DFT results

Q: What does r2SCAN+rVV10 give for the reaction PH3(g) + Cl* → PH2* + HCl(g) (exchange with a surface group; the two bonds swap partners) at a surface Sn atom next to Ge on Cl-terminated Ge(001)-(2×1) (2.56 nm² cell)?
A: The TS distance between the P and Sn atoms that become bonded is 2.53 Å, the TS distance between the H and Cl atoms that become bonded is 1.65 Å, the transition-state interatomic distance of the P–H bond broken in the reaction is 1.60 Å, the transition-state interatomic distance of the Sn–Cl bond broken in the reaction is 3.77 Å and the minimum possible magnitude of the imaginary frequency at the saddle point is 496 cm-1.